[r2SCAN] hexagonal ErSi2, (10-10) facet, top layer Si, then Er: E_surf = 0.78 J m⁻²
[r2SCAN] TaNiB2 (Pnma), (101) facet, top layer 2 Ni, then 2 B: E_surf = 3.09 J m⁻²
[r2SCAN+U] Mg2Co3O8 (P-1), (001) surface, ending in Mg over 4 O: E_surf = 0.96 J m⁻²
[r2SCAN] A15 Ta3Sb, (110) facet, top layer half a layer of Sb, then Ta: E_surf = 2.08 J m⁻²